DFT results

Bi2CrSe4Cl in C2/m
functional: r²SCAN+rVV10
formation energy: -0.71 eV/atom

La3Pt8Zn in R3m
functional: r2SCAN meta-GGA
interband ε2 (0.5 eV): 69
interband ε2 (0.75 eV): 37
interband ε2 (1 eV): 28
interband ε2 (1.25 eV): 32
interband ε2 (1.5 eV): 25
interband ε2 (2 eV): 19

rhombohedral germanium(II) telluride (GeTe) in R$\bar{3}$m
functional: r²SCAN+rVV10
interband onset: 0.40 eV
sunlight absorbed by an opaque piece: 50 %
daylight through a 10 nm film: 17 %
width of hyperbolic range: 0.00 eV
mean interband ε2 from 800 to 2500 nm: 11

trigonal PdTi$_{3}$S$_{6}$ in P$\bar{3}$1c
functional: r2SCAN meta-GGA
field gradient Vzz (S): 4.83 ×10²¹ V/m²
field gradient's asymmetry (S): 0.12
quadrupole coupling size (S): 8.11 MHz
highest NQR line (S): 4.06 MHz